DFT results

compound & symmetry & theory & volume [Å³ per atom] \\
\hline
InPbTe & C2/m & rVV10 & 39.5 \\